{"formula": "monoclinic HfO2", "sg": "P2_1/c", "case": "boron at an interstitial site (B(i)), net spin 0 μB at charge +3 and 1 μB at charge +2, in a metastable form at charge +3", "xc": "DD-r2SCAN", "remark": "one charge is never the lowest (negative U); such values missed their lab check", "vertical photoionization energy for electron emission from charge state +2 [eV]": 4.21}